According to r²SCAN, S at a vacancy trap on the Ti sublattice of tetragonal TiAlN2 in #141 (S next to 2 N, one Al atom moved from its own site to a site of Ti) has a S LVM energy (lowest of 3 modes, fixed host) of 47 meV, a S vibrational energy ħω (middle of three modes, frozen host lattice) of 52 meV and a vibrational quantum hν of S in a rigid host (stiffest of three modes) of 61 meV.
According to r²SCAN, the sulfur interstitial (S_i) in cubic Ta in #229 (most stable site, S next to 6 Ta) has a S LVM energy (lowest of 3 modes, fixed host) of 46 meV, a S vibrational energy ħω (middle of three modes, frozen host lattice) of 46 meV and a vibrational quantum hν of S in a rigid host (stiffest of three modes) of 69 meV.
According to r²SCAN, the sulfur interstitial (S_i) in orthorhombic IrSi in #62 (most stable site, S next to 1 Si and 3 Ir, host Si displaced off the lattice sites) has a S LVM energy (lowest of 3 modes, fixed host) of 52 meV, a S vibrational energy ħω (middle of three modes, frozen host lattice) of 59 meV and a vibrational quantum hν of S in a rigid host (stiffest of three modes) of 59 meV.
At the r²SCAN level, S at a vacancy trap on the Zr sublattice of orthorhombic ZrSi2 in #63 (S next to 2 Si and 5 Zr, host Si displaced off the lattice sites) shows a S LVM energy (lowest of 3 modes, fixed host) of 25 meV, a S vibrational energy ħω (middle of three modes, frozen host lattice) of 28 meV and a vibrational quantum hν of S in a rigid host (stiffest of three modes) of 29 meV.
At the RPBE level, diffusion of interstitial sulfur in cubic Co in #225 (ferromagnetic, at the highest saddle for diffusion in three dimensions, S next to 4 Co) shows a ħω of S (softer of two modes perpendicular to the path, fixed host) of 46 meV and an energy ħω of the higher of the two S modes transverse to the diffusion path (frozen lattice) of 63 meV.